r2SCAN+rVV10 gives MoOCl4 adsorbed on a full inhibitor layer of acetylacetone (enol) (bound by Hacac → C5H7O2* + ½ H2; 3.3 per nm²), less one molecule per cell, on clean Mo(110) (1.54 nm² supercell) a shortest Cl–Mo distance between the molecule and the surface (Cl in the molecule, Mo in the surface) of 2.53 Å, a shortest O–Mo distance between the molecule and the surface (O in the molecule, Mo in the surface) of 2.02 Å, an elevation of the precursor's Mo above the highest non-hydrogen atom of the undisturbed layer of -0.1 Å and a net Bader charge on the adsorbed molecule of -1.86 e. TASK predicts that an extra hydrogen atom in an interstitial position near the SiO2/SiC(1-100) boundary (4H polytype) (2.9 Å into the 4H-SiC from interface 1, bonded to 1 C + 1 Si at charge +1, bonded to 3 Si at charge -1) (remark: one site in one model; a metastable level in HSE06; the same calculation in HSE06 missed its lab check) has an ε(+1/0) − E_VBM, 4H-SiC of 2.28 eV. r2SCAN+rVV10 gives imidazole adsorbed on Si(100)-(2×1), with one OH and one H on each dimer, and every OH on the same side of the row (intact molecule, surface coverage 0.85 nm^-2) a surface deformation energy of 0.26 eV, a ΔE_def of the adsorbate of 0.01 eV, an interaction energy between the distorted adsorbate and distorted surface of -1.09 eV and a dispersion component of the adsorption energy from the nonlocal correlation functional of -0.23 eV. PBEsol on r2SCAN geometries gives substitutional Mn on the Al site at the (111) intrinsic stacking fault in cubic aluminium (Fm-3m) (remark: not checked against measurements; the reference site may not be converged; this method finds another magnetic state) a segregation energy at the site closest to the fault plane (negative = bound) of 0.067 eV and a ΔE_seg (most favorable site near the fault, negative = segregation favored) of -0.038 eV. PBEsol ΔSCF on r2SCAN+rVV10 geometries predicts that a surface Ga atom (bonded to 4 O; 2.1 Å below the adsorbate-free surface's top heavy atom) beside reacted GaMe3 (split into C2H6Ga (on O) and CH3 (on Ga)) on amorphous InGaZnO4 with 6.9 OH per nm² (coverage 0.86 per nm²) (remark: its lab check passed, but had no case like this; one small patch, and a learned potential made the glass; the surface is metastable, as it has a lower form; other products may be lower) has a Ga 2p3/2 chemical shift referenced to the substrate's own Ga 2p3/2 line of 0.62 eV. r2SCAN+rVV10 predicts that the reaction Si-C + H2O → Si-OH + H-C of one molecule with one Si-C bond in amorphous SiBCN with 8% H (modelled as Si28B24N54C8H10) (at one 1.81 Å bond picked as typical, with the attacked Si bonded to 2 N and 2 C, and the leaving C to 2 B and 2 Si at angles of 81°, 104° and 132° to the bond) (remark: the glass is a bond-switching model; this glass's gap and easiest reactions may be those of defects) has a computed Eg (Γ point, unreacted cell without the molecule) of 2.74 eV and a computed reactant-state energy gap of the cell at the Gamma point (molecule alongside) of 2.72 eV. r²SCAN gives an ordered alloy with Sc substituting for 1 of 4 Ga atoms in gallium(III) nitride (P63mc) (hexagonal wurtzite, P3m1-symmetric Ga3ScN4 cell with no net charge, containing pure Sc (0001) atomic layers, stretched along [0001], free of lateral and shear stress) a true stress σ at a tensile strain of 1% of 2.72 GPa, a true stress σ at a tensile strain of 2.5% of 6.93 GPa, a true stress σ at a tensile strain of 5% of 13.8 GPa, a true stress σ at a tensile strain of 7.5% of 20.2 GPa, a true stress σ at a tensile strain of 10% of 25.6 GPa and a true stress σ at a tensile strain of 12.5% of 29.2 GPa. HSE predicts that hexagonal tantalum diboride (structure optimized with r2SCAN) has an a-axis ρ₀λ figure of merit in the constant-mean-free-path approximation of 5.83 ×10⁻¹⁶ Ω m², a resistivity–mean free path product for transport along c, constant-λ approximation of 5.60 ×10⁻¹⁶ Ω m² and a ρλ (constant λ, from direction-averaged σ) of 5.75 ×10⁻¹⁶ Ω m². harmonic transition-state theory on r2SCAN+rVV10//rev-vdW-DF2 gives Ti(C2H5)F3* dissociation to TiF3* + C2H5* on Al3Ti(110)-Al (remark: the same calculation in rev-vdW-DF2 missed its lab check on barriers) a log10 of the rate constant of the forward reaction in s⁻¹ at 200 °C of 4.1, a log10 of the rate constant of the forward reaction in s⁻¹ at 300 °C of 5.8 and a log10 of the rate constant of the forward reaction in s⁻¹ at 400 °C of 7.1. r²SCAN gives hexagonal LuPdIn (P-62m) (remark: not checked against measurements) an open Fermi surface sheets as a percentage of total Fermi surface area of 82 %, a contribution of closed hole sheets to the total Fermi surface area of 13 % and a contribution of closed electron sheets to the total Fermi surface area of 6 %. transition-state theory on rev-vdW-DF2//r2SCAN+rVV10 predicts that the reaction C3H9Si* + H2O → C3H10Si + OH* at a full inhibitor layer of (dimethylamino)trimethylsilane (bound by SiMe3(NMe2) → SiC3H9* + C2H6N*; 1.3 per nm²) on pristine C54-TiSi2(001) (10 Pa gas pressure, 1.57 nm² cell) (remark: r2SCAN+rVV10 missed its lab check on layers' densities and losses; the slab has a lower form; with estimated vibrations) has a log10 of the net rate per site in s⁻¹ at 150 °C, ignoring competing reactions of 2.9, a log10 of the net rate per site in s⁻¹ at 250 °C, ignoring competing reactions of 2.5, a log10 of the net rate per site in s⁻¹ at 350 °C, ignoring competing reactions of 2.3 and a log10 of the net rate per site in s⁻¹ at 450 °C, ignoring competing reactions of 2.2. ωB97M-V/SMD//B3LYP-D4 gives the aqueous oxidation of the Si-H bond of Si(GeH3)2(OH)-H (a cluster model of SiGe) by peracetic acid (3 further explicit waters, etchant at 1 mol/L, an alternative to the lowest path found, one-step oxidation) (remark: this method missed its lab check; probably too high, as this functional overestimates saddles with a long O-O bond) a Gibbs free energy barrier at 25 °C (largest rise from the reactants or any preceding minimum) of 128.0 kJ mol⁻¹. r²SCAN gives Si_Ta substitutional defect in amorphous Ta50N32O18 (averaged over the different sites) (remark: not checked against measurements; a learned potential made the glass) a substitutional formation energy referenced to bulk Si and bulk Ta of 1.43 eV. harmonic transition-state theory on r2SCAN+rVV10//rev-vdW-DF2 predicts that the reaction Ru(cyclo[CH2CHCHCHCHCH])(CO)3* → Ru(CO)3* + cyclo[CH2CHCHCHCHCH]* on Ru(10-11) (remark: the same calculation in rev-vdW-DF2 missed its lab check on barriers; a ligand is bound by another atom than usual; the barrier may be too low, as DFT didn't follow the whole path) has a log10 of the backward rate constant in site⁻¹ s⁻¹ at 300 °C and unit coverages of 5.7. scalar-relativistic r2SCAN gives an isolated pair of neutral Sr and Cs atoms (lowest electronic state found, relative to the separate atoms) (remark: not checked against measurements) an interaction energy ΔE_int at 1.4 Å of 70.94 eV, an interaction energy ΔE_int at 1.5 Å of 51.68 eV, an interaction energy ΔE_int at 1.6 Å of 37.70 eV, an interaction energy ΔE_int at 1.8 Å of 20.47 eV, an interaction energy ΔE_int at 2 Å of 11.46 eV and an interaction energy ΔE_int at 2.2 Å of 6.538 eV. CCSD(T)//ωB97X-D3(BJ) gives the gas-phase electron–SiHCl collision process yielding the SiCl⁺ fragment ion, a neutral H atom and 2 free electrons (remark: not checked against measurements) a thermochemical threshold at 0 K of 10.40 eV. r2SCAN+rVV10 predicts that the reaction Si-O + HF → Si-F + H-O of one molecule with one Si-O bond in organosilicate glass (SiCOH) with one methyl group to each Si (modelled as Si22C22O33H66) (at one 1.63 Å bond picked for a low product, with the attacked Si bonded to 3 O and 1 C, and the leaving O to 2 Si at an angle of 135° to the bond, at the transition state) (remark: the glass is a bond-switching model) has a Bader charge on the attacked Si atom of 3.13 e, an atoms-in-molecules (AIM) net charge of the leaving oxygen of -1.56 e, an atoms-in-molecules (AIM) net charge of the molecule's fluorine of -0.83 e and an atoms-in-molecules (AIM) net charge of the transferred hydrogen of 0.69 e. LDA on r2SCAN+rVV10 geometries predicts that a short-circuited capacitor of tetragonal P4mm PbTiO3(001) with Ir-terminated IrAl(001) electrodes (16 cation planes thick, ending in TiO2 below and PbO above, CsCl-type IrAl strained to fit the film, abrupt single-domain model, polarized toward the top interface) (remark: not checked against measurements; the electrode is strained by up to 8.3%) has an out-of-plane electric field Ez inside the film (negative if antiparallel to P) of -0.1 MV/cm. B2GP-PLYP-D3(BJ)//ωB97X-D3(BJ) gives the gas-phase dissociative electron attachment e⁻ + YCl2(OiPr) → YCl(OiPr)⁻ + Cl (remark: not checked against measurements) a thermochemical threshold at 0 K of 4.16 eV. optB88-vdW//rev-vdW-DF2 predicts that the reaction CH2NH2* → CH2* + NH2* on Si-terminated IrSi(011) (axes b < a < c) (remark: the same calculation in rev-vdW-DF2 missed its lab check) has a forward barrier Ea,fwd, referenced to the adsorbed reactant of 0.65 eV. r²SCAN gives a fluorine–silicon defect pair (F_i–Si_Hf) in monoclinic hafnium dioxide (charge -1, C1 symmetry, atom: the defect's Si, with 1 F, 3 O and 1 Hf as neighbours) a highest local vibrational mode (LVM) frequency with only this atom allowed to move of 786 1/cm, an Einstein wavenumber along the intermediate principal axis (all other atoms fixed) of 717 1/cm and a single-atom vibrational frequency in the softest direction with all other atoms frozen of 637 1/cm. PBE0-D3(BJ)//ωB97X-D3(BJ) predicts that the gas-phase reaction Hf(CH3)2Cp2 + Si(OH)2(OSiH3)2 → Hf(OSi(OH)(OSiH3)2)(CH3)Cp2 + CH4 (second reactant: a molecular model of a geminal silanol; surface modeled: silica) (remark: not checked against measurements) has an enthalpy of activation at 298 K (singlet pathway, from separated reactants) of -3.5 kJ mol⁻¹. HSE06 on r2SCAN geometries predicts that an O atom (bonded to 3 Ga; 2.94 Å from the defect) at an O vacancy holding one H (charge +1; as H on metal; the missing O was bonded to 3 Ga; nearest metals Ga at 1.8 Å, Ga at 2.0 Å, Ga at 2.3 Å, Ga at 3.1 Å and Ga at 3.2 Å) in am-Ga2O3 (remark: such values missed their lab check; a learned potential made the glass) has a ¹⁷O quadrupolar coupling constant C_Q of 4.91 MHz. DD-r2SCAN predicts that interstitial Zn in zinc-blende SiGe (F-43m) (an ordered alloy, net spin 0 μB at charge +2 and 1 μB at charge +1) (remark: such values missed their lab check) has a vertical luminescence energy for conduction-band electron capture, initial defect charge +2 of 1.00 eV, a vertical excitation energy from the defect level to the CBM, initial charge state +1 of 1.03 eV, an Eem for hole capture at q = +1 (vertical, if radiative) of 0.07 eV and a vertical photoionization energy for hole emission from charge state +2 of 0.10 eV. r2SCAN+rVV10 gives a perovskite SrTiO3 supercell of 4 formula units with 1 Ti replaced by Zn and 1 O removed (lowest-energy configuration found, zero stress, space group Cm, pseudocubic axes with a ≤ b ≤ c) (remark: not checked against measurements; the cell is polar, so this may be a frozen ferroelectric's response; its symmetry isn't settled; omits the quantum motion that keeps real SrTiO3 non-polar; includes local shifts around the defects) a point-charge polarization with formal ionic charges of 15.0 μC cm⁻². r²SCAN gives polar o-Hf0.5Zr0.5O2 with 6.25% of the cations replaced by Er and 1.56% of the O sites left vacant as compensation ((111) film, 0% biaxial strain, Hf15Zr15Er2O63 SQS cell, single domain, axis 1 = long axis, axis 3 ∥ P (fluorite reference)) (remark: not checked against measurements) an elastic stiffness coefficient c44 (Voigt notation) of 85 GPa, an elastic stiffness coefficient c55 (Voigt notation) of 77 GPa and an elastic stiffness coefficient c66 (Voigt notation) of 114 GPa. transition-state theory on rev-vdW-DF2//r2SCAN+rVV10 gives the reaction Ru(tmm)(CO)3 → C7H5O3Ru* + H* (by C-H scission; Ru(tmm)(CO)3 = tricarbonyl(trimethylenemethane)ruthenium) at a full inhibitor layer of ethanol (bound by EtOH → C2H5O* + ½ H2; 5.4 per nm²) on clean Co(0001) (10 Pa gas pressure, 1.47 nm² cell) (remark: not checked against measurements; an unconfirmed saddle; assumes that the H is carried off; the inhibitors move aside, over an unknown barrier; with estimated vibrations) a log10 of the net rate per site in s⁻¹ at 150 °C, ignoring competing reactions of -15.2, a log10 of the net rate per site in s⁻¹ at 250 °C, ignoring competing reactions of -12.6 and a log10 of the net rate per site in s⁻¹ at 350 °C, ignoring competing reactions of -10.8. HSE06-D3(BJ)//r2SCAN+rVV10 gives the reaction Al(CH3)2* + F* → Al vacancy + AlF(CH3)2(g) at a top Al atom (originally bonded to 5 F) on amorphous AlF3 (a-AlF3) (1.39 nm² surface cell) (remark: not checked against measurements; a state may be metastable; one site of one small amorphous model) an energy change on desorption of the etch product of 2.81 eV. PBE0-D3(BJ)//ωB97X-D3(BJ) predicts that the gas-phase dissociative ionization e⁻ + SnH(OH)2 → SnH(OH) + OH⁺ + 2 e⁻ (remark: not checked against measurements) has a thermochemical threshold at 0 K of 15.32 eV. HSE06 on r2SCAN geometries predicts that a Zn atom (bonded to 4 O; 3.70 Å from the defect) at an O vacancy holding one H (charge -1; as H on metal; the missing O was bonded to 1 In and 3 Zn; nearest metals Zn at 1.5 Å, Zn at 1.8 Å, In at 2.0 Å, Zn at 2.5 Å and Zn at 3.1 Å) in amorphous In-Zn oxide (In:Zn = 1:3) (remark: such values missed their lab check; a learned potential made the glass; it may ionize in a larger cell; metals trap two of the electrons, and in HSE06 such forms are almost never as stable as charge +1) has a nuclear quadrupole coupling constant C_Q of ⁶⁷Zn of 22.2 MHz. r2SCAN-D4//PBE0-D3(BJ) predicts that the gas-phase reaction SnH3(OMe) → SnH4 + HCHO (remark: not checked against measurements) has a one-step enthalpic barrier at 298 K of 212.3 kJ mol⁻¹. r2SCAN+rVV10 predicts that an unsupported (101) nanosheet comprising 5 cationic layers of t-Hf0.5Zr0.5O2 (P42/nmc) (3.6 x 3.6 x 5.2 Å reference cell for hkl, interleaved Hf and Zr planes, top and bottom surfaces each with 1 NH3 adsorbed per 45 Å² cell) (remark: not checked against measurements; it may have no barrier to the lower form; sensitive to the arrangement of H; only metastable) has an effective coordination number in cation layer 1, counted from the surface with the higher vacuum level of 5.9, an effective coordination number in cation layer 2, counted from the surface with the higher vacuum level of 6.6, an effective coordination number in cation layer 3, counted from the surface with the higher vacuum level of 6.7, an effective coordination number in cation layer 4, counted from the surface with the higher vacuum level of 6.7 and an effective coordination number in cation layer 5, counted from the surface with the higher vacuum level of 6.0.